| formula | space group | functional | result | experiment |
|---|---|---|---|---|
| rock-salt RbBr | Fm-3m | PBE0@PBE | calculated bandgap energy 6.25 eV | band gap = 7.51 eV (NaCl structure) |
| cubic ordered Cs0.25Rb0.75H | Pm-3m | r2SCAN | hole effective mass (harmonic mean over directions) 0.860 m_e; highest zone-center phonon frequency of the computed cell 609.0 cm^-1; formation energy referenced to the Fm-3m phases of CsH and RbH 10.71 meV per atom | - |